* Al5CoNb (space group #123), neutral Al monovacancy (11-fold site), 28-atom cell, from the pure elements: TM (remark: doubtful: it includes the strain energy of another functional's geometry) energy of formation 1.96 eV